compound & case & method & remark & surface binding energy of the solute relative to a substitutional site in bulk Mo, negative for binding, at the most stable site on either fracture surface [eV] \\
\hline
Re impurity at the bcc-Mo Σ11(113)[1-10] STGB & area per solute atom of 0.99 nm² & r2SCAN & not checked against measurements & -0.13 \\